Calculated properties

Formula; System; Method; Remark; ¹⁷O C_Q [MHz]
low-density non-crystalline InGaZnO4 (mass density 5.53 g/cm³); "O atom (bonded to 2 Ga and 1 Zn; 3.80 Å from the defect) at interstitial H (charge +1; as a hydroxyl; nearest metals Ga at 2.4 Å, In at 2.7 Å, Ga at 2.8 Å, Zn at 2.9 Å and Ga at 2.9 Å)"; LAK on r2SCAN geometries; "such values missed their lab check; a learned potential made the glass"; 4.53